Computed values

At the rev-vdW-DF2 with spin-orbit coupling level, the 2D heterojunction of monolayer SnSe2 and polar α-In2Se3-structured monolayer In2Te3 (2×2 on √3×√3R30° cells, polar layer strained, change on switching the dipole from away from SnSe2 to toward it) (remark: not checked against measurements; rough, as the gap is nearly or fully closed) shows a change in the mean electrostatic potential at SnSe2's atoms relative to the polar layer's of 0.423 V.